Calculations on TiS2 [P-3m1] (-1.2% uniaxial strain along [1-100]) with PBE+D3(BJ) yield a lowest optical phonon at the zone centre (negative if imaginary) of 170.4 cm⁻¹.
With PBEsol, we obtain for Ga2Al4PAs5 [P3m1] a lowest optical phonon at the zone centre (negative if imaginary) of 41.02 cm⁻¹.
Calculations on GaIn3PSb3 [Pmm2] with MACE-MPA-0 (machine-learned potential) yield a lowest optical phonon at the zone centre (negative if imaginary) of 41.41 cm⁻¹.
With LDA, we obtain for the barium titanium oxide Ba3TiO5 [I4/mcm] a lowest optical phonon at the zone centre (negative if imaginary) of -67.70 cm⁻¹.
Calculations on the titanium platinum nickel silicide TiPtNi2Si8 [Cmmm] with PET-OMat-S (machine-learned potential) yield a lowest optical phonon at the zone centre (negative if imaginary) of -100.2 cm⁻¹.
Calculations on the scandium indium gallium oxide Sc2InGaO6 [R3] (under uniaxial strain of +3% in the [1-100] direction) with PBEsol yield a lowest optical phonon at the zone centre (negative if imaginary) of 144.3 cm⁻¹, a mean electronic relative permittivity of 4.809 and a long-wavelength refractive index (mean over directions) of 2.193.
Calculations on Cs2IBr [Fm-3m] (biaxial ε_∥ = +0.8%, (001) plane) with PBEsol yield a lowest optical phonon at the zone centre (negative if imaginary) of 51.87 cm⁻¹ and a mean electronic relative permittivity of 3.290.
Calculations on ZrSi5C6 [P3m1] with PBE yield a lowest optical phonon at the zone centre (negative if imaginary) of 18.81 cm⁻¹.
Calculations on L12 Ru3Nb ((001) biaxial strain, ε_∥ = -2.4%, ε_⊥ = 0) with r2SCAN yield a lowest optical phonon at the zone centre (negative if imaginary) of 155.5 cm⁻¹.
Calculations on B2NP [P3m1] with GFN1-xTB (tight binding) yield a lowest optical phonon at the zone centre (negative if imaginary) of -134.1 cm⁻¹.
With LDA, we obtain for the cadmium zinc telluride CdZnTe2 [P3m1] a lowest optical phonon at the zone centre (negative if imaginary) of 30.07 cm⁻¹.
Calculations on the zirconium chloride ZrCl4 [P2/c] (under uniaxial strain of -1.5% in the [010] direction) with PBE+D3(BJ) yield a lowest optical phonon at the zone centre (negative if imaginary) of 41.84 cm⁻¹, a mean electronic relative permittivity of 3.402 and a long-wavelength refractive index (mean over directions) of 1.845.
Calculations on SrZnOTe [Cmcm] with PBEsol yield a lowest optical phonon at the zone centre (negative if imaginary) of -217.2 cm⁻¹.
With PET-OMat-S (machine-learned potential), we obtain for the hafnium tungsten oxide Hf3WO8 [P-4m2] a lowest optical phonon at the zone centre (negative if imaginary) of 54.10 cm⁻¹.
Calculations on the silver tungsten oxide AgWO3 [Pm-3m] with MACE-MPA-0 (machine-learned potential) yield a lowest optical phonon at the zone centre (negative if imaginary) of 65.01 cm⁻¹.
With r2SCAN, we obtain for cubic perovskite MgNaF3 (remark: doubtful: two programs disagree under PBEsol) a lowest optical phonon at the zone centre (negative if imaginary) of -47.15 cm⁻¹.
Calculations on In4P2AsSb [Pm] with r2SCAN yield a lowest optical phonon at the zone centre (negative if imaginary) of 35.41 cm⁻¹.
With PBEsol, we obtain for In2PAs [P-4m2] a lowest optical phonon at the zone centre (negative if imaginary) of 55.47 cm⁻¹.
With r2SCAN, we obtain for TiSi2O6 [C2] (biaxial ε_∥ = +1%, (100) plane) a lowest optical phonon at the zone centre (negative if imaginary) of 87.65 cm⁻¹, a mean electronic relative permittivity of 2.745 and a long-wavelength refractive index (mean over directions) of 1.657.
With PET-MAD-S 1.6 (machine-learned potential), we obtain for fluorite-type LaH2 [Fm-3m] a lowest optical phonon at the zone centre (negative if imaginary) of 816.6 cm⁻¹.
Calculations on the copper aluminum titanium oxide CuAlTi2O6 [R3] (under uniaxial strain of -3% in the [1-100] direction) with PBE yield a lowest optical phonon at the zone centre (negative if imaginary) of 73.51 cm⁻¹.
With PET-OMAD-S (machine-learned potential), we obtain for wurtzite CdSe (biaxial ε_∥ = -0.8%, (11-20) plane) a lowest optical phonon at the zone centre (negative if imaginary) of 30.87 cm⁻¹.
Calculations on low quartz (SiO2) with r2SCAN yield a lowest optical phonon at the zone centre (negative if imaginary) of 129.2 cm⁻¹.
Calculations on tetragonal SrTiO3 [I4/mcm] (+1% uniaxial strain along [001]) with rigid-ion Morse (force field) (remark: doubtful: the result may have an error that comes from the set-up or the analysis) yield a lowest optical phonon at the zone centre (negative if imaginary) of 167.0 cm⁻¹.
With PET-MAD-S 1.6 (machine-learned potential), we obtain for the rubidium silver iodide RbAgI2 [P-3m1] (P = 2 GPa) a lowest optical phonon at the zone centre (negative if imaginary) of 62.36 cm⁻¹.
With MACE-MPA-0 (machine-learned potential), we obtain for LiCuH2 [R-3m] (started as C2/m) a lowest optical phonon at the zone centre (negative if imaginary) of 208.7 cm⁻¹.
Calculations on the cerium zirconium oxide Ce3ZrO8 [P4/mmm] with SevenNet-l3i5 (machine-learned potential) yield a lowest optical phonon at the zone centre (negative if imaginary) of 50.12 cm⁻¹.
With PBEsol, we obtain for Ca2NH [P-3m1] (under uniaxial strain of -1% in the [0001] direction) a lowest optical phonon at the zone centre (negative if imaginary) of 183.6 cm⁻¹ and a mean electronic relative permittivity of 5.654.
With PET-OMat-S (machine-learned potential), we obtain for TaNbW2C4 [P2/m] a lowest optical phonon at the zone centre (negative if imaginary) of -144.7 cm⁻¹.
With MACE-MPA-0 (machine-learned potential), we obtain for the manganese boride MnB2 [P6/mmm] (biaxial ε_∥ = -2.4%, (11-20) plane) (remark: not the ground state) a lowest optical phonon at the zone centre (negative if imaginary) of 388.7 cm⁻¹.
With LDA, we obtain for a sheet of InSe (+3% biaxial strain in its plane) a lowest optical phonon at the zone centre (negative if imaginary) of 68.49 cm⁻¹.
With PET-MAD-S 1.6 (machine-learned potential), we obtain for the potassium gold bromide KAuBr2 [P-3m1] a lowest optical phonon at the zone centre (negative if imaginary) of -27.82 cm⁻¹.